Computed values

Ta₂GdK₂RbO₈ (No. 164) by HSE06 -> calculated Eg^dir 5.84 eV, calculated fundamental gap including spin–orbit effects 5.76 eV
Am₆TeO₁₂ (No. 148) by HSE06 -> calculated Eg^dir 1.96 eV
MoBaF₇ (No. 11) by HSE06 -> calculated Eg^dir 2.10 eV
RbAtCl₄ (No. 140) by HSE06 -> calculated Eg^dir 3.39 eV, calculated fundamental gap including spin–orbit effects 3.39 eV, calculated smallest direct gap including spin–orbit coupling (SOC) 3.51 eV
BaB₂S₄ (No. 66) by HSE06 -> calculated Eg^dir 3.52 eV, calculated fundamental gap including spin–orbit effects 3.31 eV
(NH3OH)C3H2O2N9 (P1) by HSE06 -> calculated Eg^dir 2.43 eV, calculated fundamental gap including spin–orbit effects 2.11 eV
Eu₅B₃O₉Cl (No. 20) by HSE06 -> calculated Eg^dir 2.33 eV
AgGaTeS (Cc) by HSE06 -> calculated Eg^dir 1.63 eV, calculated fundamental gap including spin–orbit effects 1.56 eV, calculated smallest direct gap including spin–orbit coupling (SOC) 1.56 eV
NiLaTeO₆ (No. 5) by HSE06 -> calculated Eg^dir 2.54 eV, calculated fundamental gap including spin–orbit effects 2.40 eV
MoLiCsF₆ (No. 5) by HSE06 -> calculated Eg^dir 2.47 eV
TlC₆OF₅ (No. 2) by r2SCAN+rVV10 -> calculated Eg^dir 2.86 eV, calculated fundamental gap including spin–orbit effects 2.67 eV
Ta₃UO₁₀ (No. 70) by r2SCAN+U -> calculated Eg^dir 1.95 eV, calculated fundamental gap including spin–orbit effects 1.65 eV
Cs₅H₃I₂ (No. 12) by HSE06 -> calculated Eg^dir 3.80 eV, calculated fundamental gap including spin–orbit effects 3.79 eV, calculated smallest direct gap including spin–orbit coupling (SOC) 3.79 eV
Rh₃Na₃GeO₈ (No. 166) by HSE06 -> calculated Eg^dir 3.18 eV, calculated fundamental gap including spin–orbit effects 3.18 eV
NpPaBa₂O₆ (No. 225) by HSE06 -> calculated Eg^dir 0.77 eV
MoCs₂I₂Cl₄ (No. 139) by HSE06 -> calculated Eg^dir 1.33 eV
NbFe₂S₃ (No. 11) by HSE06 -> calculated Eg^dir 0.49 eV
SrNb2O4 (Pbcm) by HSE06 -> calculated Eg^dir 2.22 eV, calculated fundamental gap including spin–orbit effects 1.89 eV
C₁₁H₁₀AgF₃N₆O₃S (No. 2) by r2SCAN+rVV10 -> calculated Eg^dir 3.91 eV
Fe₃Ca₃N₅ (No. 2) by HSE06 -> calculated Eg^dir 2.16 eV
ordered W₀.₂₅Mo₀.₇₅TeSe (No. 156) by HSE06 -> calculated Eg^dir 0.63 eV, calculated fundamental gap including spin–orbit effects 0.32 eV, calculated smallest direct gap including spin–orbit coupling (SOC) 0.32 eV
C₆H₈AuN₃ (No. 12) by HSE06 -> calculated Eg^dir 2.42 eV, calculated fundamental gap including spin–orbit effects 2.24 eV, calculated smallest direct gap including spin–orbit coupling (SOC) 2.24 eV
Rb2NaPbBr5 (Cmc21) by r2SCAN+rVV10 -> calculated Eg^dir 3.43 eV, calculated fundamental gap including spin–orbit effects 2.82 eV
ReSr₃H₇ (No. 194) by HSE06 -> calculated Eg^dir 1.82 eV, calculated fundamental gap including spin–orbit effects 1.50 eV, calculated smallest direct gap including spin–orbit coupling (SOC) 1.69 eV